DFT results

1. hexagonal RbNiF3 in P63/mmc: r2SCAN+U opposite-spin valence band edge below the VBM 0.14 eV, E_CBM(opposite spin) − E_CBM 0.06 eV
2. Ni2MnF6 in P-31m: r2SCAN+U opposite-spin valence band edge below the VBM 1.32 eV, E_CBM(opposite spin) − E_CBM 0.49 eV